With DFT (r2SCAN), we obtain for WFe₃ (Immm, No. 71) a plasma energy of 4.61 eV, a vF,rms of 4.56 ×10⁵ m/s, a bulk resistivity × electron mean free path of 11.3 ×10⁻¹⁶ Ω m², a plasma frequency along the direction where it is lowest of 4.26 eV, a maximum Drude plasma frequency of 4.85 eV and a product of bulk resistivity and mean free path (ρ0λ) along the optimal axis of 10.2 ×10⁻¹⁶ Ω m².
Calculations on Mg₄NbPt₅ (P4/mmm, No. 123) with DFT (r2SCAN) yield a rigidity modulus of 73.0 GPa, an E of 189 GPa, a Poisson's ratio (μ) of 0.29, a ρ of 12.4 g/cm³, an incompressibility K of 151 GPa and a universal anisotropy factor AU of 0.73.
Calculations on Ti₂Rh₅As (Pbam, No. 55) with DFT (r2SCAN) yield a reflectance at a wavelength of 450 nm of 62 %, a reflectance at a wavelength of 550 nm of 56 %, a reflectance at a wavelength of 633 nm of 57 % and a reflectance at a wavelength of 650 nm of 57 %.
Calculations on CaCu₂AgAl₂ (Cmmm, No. 65) with DFT (r2SCAN) yield a ρλ figure of merit along the worst transport axis of 27.3 ×10⁻¹⁶ Ω m².
With r2SCAN+U, we obtain for MnSO4 (Pmn21) a magnetic moment of 0.00 μB per atom.
Calculations on RbYZnCl₆ (P3̄1c, No. 163) with r2SCAN+rVV10 yield an absolute value of eQV_zz/h at the chlorine nucleus of 11.1 MHz and a maximum chlorine nuclear quadrupole resonance (NQR) frequency of 6.33 MHz.
Calculations on Na₂CaCeF₈ (I4̄m2, No. 119) with hybrid DFT (HSE06) yield a computed bandgap of 4.73 eV.
With DFT (r2SCAN), we obtain for La₃PdAu₃ (Imm2, No. 44) a N_5d(EF) of La in states/(eV·La atom) of 1.08, a N_4f(EF) of La in states/(eV·La atom) of 0.11, a N_4d(EF) of Pd in states/(eV·Pd atom) of 0.11 and a N_5d(EF) of Au in states/(eV·Au atom) of 0.048.
Calculations on KYP₂O₇ (potassium yttrium pyrophosphate) (P2₁/c, No. 14) with DFT (r2SCAN) yield an energy separation ΔE to the next valence band of 0.00 eV.
Calculations on Hf₃Pt₃Zn₂ (P6₃/mcm, No. 193) with DFT (r2SCAN) yield a V/N of 17.5 Å^3/atom.
Calculations on Ti₂ZnIn (I4/mmm, No. 139) with DFT (r2SCAN) yield a computed bandgap of 0.00 eV.
Calculations on La₃Ni₂Ag₂Si₄ (Immm, No. 71) with DFT (r2SCAN) yield an electric field gradient (EFG) Vzz at nickel nuclei of -0.49 ×10²¹ V/m², a quadrupole asymmetry parameter for nickel of 0.76, an absolute value of eQV_zz/h at the nickel nucleus of 1.91 MHz, a maximum nickel nuclear quadrupole resonance (NQR) frequency of 1.04 MHz, an electric field gradient (EFG) Vzz at silver nuclei of 16.6 ×10²¹ V/m² and a quadrupole asymmetry parameter for silver of 0.13.
Calculations on ThB₄ (thorium tetraboride) (P4/mbm, No. 127) with DFT (r2SCAN) (remark: metallic, and in good metals electrons carry most of the heat) yield an electronic part of the thermal conductivity at 300 K derived from the electrical resistivity via the W–F law of 75 W/(m K), a Pugh's ratio B/G of 1.09, a longitudinal speed of sound of 7.34 km s⁻¹, a transverse sound velocity of 4.71 km s⁻¹, an average sound speed v_avg of 5.18 km s⁻¹, a Debye temperature of 696 K and a κph,min of 1.9 W/(m K).
With r2SCAN+U+rVV10 shifted to the HSE06 gap, we obtain for Cs₃FeCl₅ (I4/mcm, No. 140) a long-wavelength limit of the optical refractive index n∞ of 1.66, an electronic part of the relative permittivity (εel) of 2.76, a n(589 nm) of 1.68, a static electronic birefringence of 0.005, a Δn(589 nm) of 0.006 and an Abbe value of 42.
Calculations on RhSb (Pnma, No. 62) with DFT (r2SCAN) yield an average Bader charge of Rh of -0.47 e and an average Bader charge of Sb of 0.47 e.
With DFT (r2SCAN), we obtain for ZrTaCo (Fmmm) a formation enthalpy of -0.14 eV/atom.
With r2SCAN+rVV10, we obtain for NaSr₂InI₆ (R3, No. 146) a Na–I nearest-neighbor distance of 3.18 angstrom, a Sr–I nearest-neighbor distance of 3.25 angstrom and an In–I nearest-neighbor distance of 3.36 angstrom.
Calculations on Ni₄As₃SeS₄ (R3, No. 146) with DFT (r2SCAN) yield a 11 component of the elastic stiffness tensor in Voigt notation of 179 GPa, a 12 component of the elastic stiffness tensor in Voigt notation of 59.7 GPa, a 13 component of the elastic stiffness tensor in Voigt notation of 61.7 GPa, a 33 component of the elastic stiffness tensor in Voigt notation of 173 GPa, a 44 component of the elastic stiffness tensor in Voigt notation of 65.5 GPa and a 14 component of the elastic stiffness tensor in Voigt notation of 1.2 GPa.
Calculations on As2I4 (P-1) with r2SCAN+rVV10 yield a closest As–As contact distance of 2.49 angstrom and an As–I nearest-neighbor distance of 2.59 angstrom.
Calculations on CeCu₄Al₈ (I4/mmm, No. 139) with DFT (r2SCAN) yield an electric field gradient (EFG) Vzz at copper nuclei of -2.29 ×10²¹ V/m², a quadrupole asymmetry parameter for copper of 0.54, an absolute value of eQV_zz/h at the copper nucleus of 12.2 MHz and a maximum copper nuclear quadrupole resonance (NQR) frequency of 6.38 MHz.
With DFT (r2SCAN), we obtain for Ti₆AuC₄ (Cmcm, No. 63) a bare conduction-electron plasma energy Ep of 2.83 eV, a smallest principal Drude plasma energy ħω_p of 1.67 eV, a lowest plasmon frequency of 11.44 eV, a solar absorptance of an opaque sample of 47 %, a light transmittance τv of a 10 nm layer of 28 % and a width of the hyperbolic region of 0.00 eV.
Calculations on Cu3OF5 (P21) with DFT (r2SCAN) yield a current spin polarisation P of -98 %.
Calculations on RbTlBeF₄ (P2₁/m, No. 11) with hybrid DFT (HSE06) yield a computed minimum direct energy gap of 6.14 eV, a computed electronic band gap Eg with SOC included of 5.92 eV and a computed SOC-corrected minimum direct gap of 5.94 eV.
Calculations on LaY₃Te₄ (Cmmm, No. 65) with r2SCAN+rVV10 yield a V/N of 30.1 Å^3/atom.